K₂AlH₅ (space group P4/mmm)
functional: HSE12
computed band gap: 3.60 eV